First-principles data

When scission of surface-bound CHC(O)CHC into surface-bound CCHCO and CH on Mo(110) is calculated with harmonic transition-state theory on r²SCAN+rVV10//rev-vdW-DF2 (remark: the same calculation in rev-vdW-DF2 missed its lab check on barriers), the log₁₀ of the forward rate constant kf (s⁻¹) at 200 °C is 6.7, the log₁₀ of the forward rate constant kf (s⁻¹) at 300 °C is 7.9, the log₁₀ of the forward rate constant kf (s⁻¹) at 400 °C is 8.7 and the 300 °C reverse rate constant per site at unit coverages, log10(k/s⁻¹) is 1.1.
When the reaction H2O* → OH* + H* on Rh(111) is calculated with harmonic transition-state theory on r²SCAN+rVV10//rev-vdW-DF2 (remark: the same calculation in rev-vdW-DF2 missed its lab check on barriers; the slab's lower magnetic state isn't used), the log₁₀ of the forward rate constant kf (s⁻¹) at 200 °C is 3.9, the log₁₀ of the forward rate constant kf (s⁻¹) at 300 °C is 5.4, the log₁₀ of the forward rate constant kf (s⁻¹) at 400 °C is 6.4, the 300 °C reverse rate constant per site at unit coverages, log10(k/s⁻¹) is 4.1 and the log10 of the probability of reaction per surface impingement from the gas at 300 °C is -4.2.
We ran harmonic transition-state theory on rev-vdW-DF2 on the reaction Ru(acac)2(CO)2* + O* → Ru(acac)2(CO)* + CO2* on Ru(10-15) (acac: acetylacetonate) (remark: this method missed its lab check on barriers; only an estimate, as no saddle converged) and found that its log10 of the forward rate coefficient in s⁻¹ per surface site at 200 °C, for unit coverages of the reactants is -2.6, its log10 of the forward rate coefficient in s⁻¹ per surface site at 300 °C, for unit coverages of the reactants is 0.4, its log10 of the forward rate coefficient in s⁻¹ per surface site at 400 °C, for unit coverages of the reactants is 2.5 and its 300 °C reverse rate constant per site at unit coverages, log10(k/s⁻¹) is -14.3.
We ran harmonic transition-state theory on rev-vdW-DF2 on the dissociation step *CCHO → *HCO + *C on the (111) facet of Ir (remark: this method missed its lab check on barriers) and found that its log₁₀ of the forward rate constant kf (s⁻¹) at 200 °C is 4.9, its log₁₀ of the forward rate constant kf (s⁻¹) at 300 °C is 6.1, its log₁₀ of the forward rate constant kf (s⁻¹) at 400 °C is 6.9 and its 300 °C reverse rate constant per site at unit coverages, log10(k/s⁻¹) is 6.0.